{"compound": "Sr2InSbSe5", "space_group": "Cmc21", "method": "r2SCAN+rVV10", "calculated electronic band gap Eg in the nonpolar reference state [eV]": 0.23}